{"formula": "monoclinic Ti2Pt2S3Se5", "sg": "Pm", "case": "+2.25% uniaxial deformation along [001]", "xc": "r²SCAN+D3(BJ)", "atomic volume [Å³ per atom]": 21.2}